Computed values

* Sc6Se5S (C2/m): PBEsol DOS within ~0.4 eV of EF 0.391 states/eV per atom
* Ti2VAu (P42/mmc), neutral V-on-Ti antisite, 32-atom cell: r2SCAN DOS within ~0.4 eV of EF 0.988 states/eV per atom
* HfRuPtSi2 (I-4m2), neutral Pt-on-Ru antisite, 45-atom cell: r2SCAN DOS within ~0.4 eV of EF 0.343 states/eV per atom
* HfTi4Te10 (P-3m1): optB88-vdW DOS within ~0.4 eV of EF 0.499 states/eV per atom
* ZrNiCu4 (F-43m), neutral Zr vacancy, 24-atom cell: r2SCAN+rVV10 DOS within ~0.4 eV of EF 0.527 states/eV per atom
* Au6AgSn (P-6m2), neutral vacancy on the Au sublattice (site 2 of 2), cell size N_atoms = 24: r2SCAN+SOC (remark: doubtful) DOS within ~0.4 eV of EF 0.283 states/eV per atom
* Sc2NiAl8 (P4/mmm), neutral Ni self-interstitial, cell size N_atoms = 44: LDA DOS within ~0.4 eV of EF 0.352 states/eV per atom
* YPdAu4 (R3m), Zn incorporated on the Au sublattice (6-fold site), on 1 of 16 sublattice sites: r2SCAN DOS within ~0.4 eV of EF 0.403 states/eV per atom